Formula; System; Theory; Remark; Result
AlMe2Cl adsorbed on fluorinated α-Al2O3(0001), with 15.3 bridging F per nm²; non-dissociative adsorption, θ = 0.73 nm⁻²; RPA@PBEsol//r2SCAN+rVV10; "not checked against measurements; counts from the monomer, though the vapour can be largely dimers"; adsorption energy (negative if bound) -0.25 eV
MeOH adsorbed on α-cristobalite SiO2(101) with 4.9 single silanols per nm²; non-dissociative adsorption, θ = 0.61 nm⁻²; rev-vdW-DF2//r2SCAN+rVV10; the same calculation in r2SCAN+rVV10 missed its lab check; adsorption energy (negative if bound) -0.78 eV
SiMe4 adsorbed on hydroxylated monoclinic HfO2(-111), with 2.3 terminal OH and 2.3 bridging OH per nm²; non-dissociative adsorption, θ = 0.76 nm⁻²; rev-vdW-DF2//r2SCAN+rVV10; not checked against measurements; adsorption energy (negative if bound) -0.50 eV
Zr(NMe2)4 adsorbed on Si(100)-(2×1), with one H on each dimer atom; non-dissociative adsorption, θ = 0.85 nm⁻²; RPBE-D3//r2SCAN+rVV10; not checked against measurements; adsorption energy (negative if bound) -0.64 eV
ClF3/β-Si3N4(0001) adsorption system with site densities of 6.0 per nm² for NH2 and 6.0 per nm² for NH; non-dissociative adsorption, θ = 0.67 nm⁻²; r2SCAN+rVV10; "not checked against measurements; at best metastable, as a reacted form is lower in r2SCAN+rVV10"; adsorption energy (negative if bound) -1.34 eV
surface-bound Al(C2H5)F2 on aluminum-terminated RuAl(100); -; optB88-vdW//rev-vdW-DF2; the same calculation in rev-vdW-DF2 missed its lab check; "adsorption energy (negative if bound) -2.58 eV; formation energy (against Al(s), CH4(g), HF(g) and H2(g)) -4.13 eV"
C2H4 adsorbed on O-precovered Mo(110) with 8.0 O atoms per nm²; 1.12 nm² surface supercell; r2SCAN+rVV10//rev-vdW-DF2; the same calculation in rev-vdW-DF2 missed its lab check on clean surfaces; "adsorption energy (negative if bound) -1.48 eV; change in adsorption energy from the clean surface (positive if weaker) 0.55 eV"
MeNH2 adsorbed on bare Ru(0001); non-dissociative adsorption, θ = 0.99 nm⁻²; RPA@PBEsol//r2SCAN+rVV10; this method missed its lab check; adsorption energy (negative if bound) -1.25 eV
F on the bare amorphous InGaZnO4 surface; at an adsorbate coverage of 0.86 per square nanometre; RPBE-D3//r2SCAN+rVV10; "not checked against measurements; one small patch, and a learned potential made the glass"; "adsorption energy (negative if bound) -2.49 eV; adsorption energy (against half a free F2 molecule) -1.51 eV"
H2S adsorbed on fluorinated bixbyite Y2O3(111), with 3.1 bridging F per nm²; coverage 0.52 per nm², intact; rev-vdW-DF2//r2SCAN+rVV10; "not checked against measurements; at best metastable, as a reacted form is lower in r2SCAN+rVV10"; adsorption energy (negative if bound) -0.63 eV
TaF5 adsorbed on Si0.5Ge0.5(100)-(2×1), with one H on each dimer atom; coverage 0.82 per nm², intact; r2SCAN+rVV10; "not checked against measurements; one random arrangement of the alloy; counts from the monomer, though the vapour can be largely dimers"; adsorption energy (negative if bound) -0.63 eV
AlMe3 adsorbed on bare anatase TiO2(101); non-dissociative adsorption, θ = 0.86 nm⁻²; HSE06-D3//r2SCAN+rVV10; "not checked against measurements; counts from the monomer, though the vapour can be largely dimers"; adsorption energy (negative if bound) -1.80 eV